B3LYP predicts that Pt7IrO15F (space group P32, #145) has a density ρ of 12.29 g/cm3 and an energy relative to the most stable decomposition products of 119 meV atom⁻¹. r2SCAN predicts that Ni3GeB (space group Im-3, #204) has a density ρ of 7.83 g/cm3, an energy relative to the most stable decomposition products of 220 meV atom⁻¹, an atomization energy per atom of 4.88 eV/atom and a D(EF) of 0.52 per eV per atom.